- Al1 Ga1 In2 O6 (space group Cm, #8), biaxial ε∥ = +1.5%, (001) plane: GGA-PBE (remark: doubtful) directional harmonic mean hole mass ⟨1/mh*⟩⁻¹ 4.965 m_e